GFN1-xTB (tight binding) run on Pt8Cd (I4/mmm, tetragonal) finished: V/N = 16.9 Å3/atom
DFT-HSE06 run on ikunolite (Bi4S3) finished: calculated energy gap = 0.00 eV
r2SCAN0 run on FeTeCl7 (P1, triclinic), pressurized to 8 GPa finished: magnetic moment per atom = 0.56 Bohr magnetons per atom
optB86b-vdW+U+SOC run on Pu3Al (P4mm, tetragonal) finished: magnetic moment per atom = 0.00 Bohr magnetons per atom
DFT-PBEsol run on ZnPb2Sn2Te5 (R3m, rhombohedral) finished: formation energy from the elements = -0.28 eV atom⁻¹
DFT-r2SCAN run on Cs2Rb2Au2PAs (Pm, monoclinic) finished: formation energy from the elements = -0.60 eV atom⁻¹
MACE-MPA-0 (machine-learned potential) run on Sc6AlSn (P4/mmm, tetragonal), under +4.5% shear between [001] and [100] finished: ΔE vs. the undeformed cell = 7.282 meV atom⁻¹, τ = 2.288 GPa
PET-OMat-S (machine-learned potential) run on Pd6Si (P4/mmm), on the lattice of Au6Si finished: bulk modulus B = 62 GPa
rMS-RPBEl run on ScMn3Au12 (P4/mmm, tetragonal) (remark: not the ground state) finished: magnetic moment per atom = 0.86 Bohr magnetons per atom
HISS run on C34H54S2 (P-1, triclinic) (remark: doubtful) finished: directionally averaged hole effective mass (harmonic mean) = 3.249 m_e
PET-MAD-S 1.6 (machine-learned potential) run on BeTl2GeTe4 (I-42m, tetragonal), ordering with I-42m symmetry, 33% of pairs unlike finished: V/N = 30.1 Å3/atom
DFT-HSE06 run on TiRhCoGe (R3m, rhombohedral), biaxial ε∥ = +0.8%, (0001) plane finished: calculated energy gap = 0.89 eV
GFN1-xTB (tight binding) run on ZrS3 (Cmcm, orthorhombic), +0.5% strain applied along the [001] axis (remark: doubtful: it relaxed to a cell whose proportions differ from the given one's by over 8%) finished: V/N = 19.1 Å3/atom
RS-DDH run on Al4PAsSb2 (Cm), -3% uniaxial strain along [001] finished: calculated energy gap = 1.40 eV
DFT-PBEsol run on In3PAsSb (P3m1, trigonal) finished: lowest ω_opt(Γ) (< 0 if imaginary) = 30.83 cm⁻¹
G0W0+BSE run on K2NaGeOF5 (I4mm, tetragonal), biaxial ε∥ = +0.75%, (110) plane finished: binding energy E_bind of the lowest momentum-direct exciton = 1.882 eV, optical gap (lowest bright exciton) = 5.374 eV, 589 nm refractive index with excitonic contributions included = 1.476
DFT (LDA) run on Sc6FeZn5 (Immm, orthorhombic) finished: density of states within about 0.4 eV of the Fermi energy = 0.741 states/eV per atom
DFT-HSE06 run on monoclinic Ba2BiTaO6, +1.5% strain applied along the [001] axis finished: strong-absorption onset (α = 10 μm⁻¹) = 4.285 eV, spectral reflectance at 589 nm = 13.85 %, refractive index at 589 nm = 2.185, extinction coefficient at 589 nm = 0.000, refractive index at 193 nm = 2.600, extinction coefficient at 193 nm = 1.100
DFT-PBEsol run on Mn6Te5S (R3, rhombohedral), -0.8% strain applied along the [11-20] axis finished: magnetic moment per atom = 0.00 Bohr magnetons per atom
rMS-RPBEl run on PbCr2O5 (P2_1/m, monoclinic) (remark: not the ground state) finished: calculated minimum direct energy gap = 0.515 eV
PBE0 run on Mg5BeNiSe8 (Immm, orthorhombic) finished: calculated minimum direct energy gap = 1.604 eV
r2SCAN+D3(BJ) run on NaHTe (P4/nmm, tetragonal) finished: electron effective mass m* = 1.09 m_e
DFT-PBEsol run on YPdCd (P-62m, hexagonal) finished: density of states within about 0.2 eV of the Fermi energy = 0.727 states/eV per atom
DFT-PBEsol run on RuPdPt6Ge4 (Pm, monoclinic) finished: formation energy from the elements = -0.36 eV atom⁻¹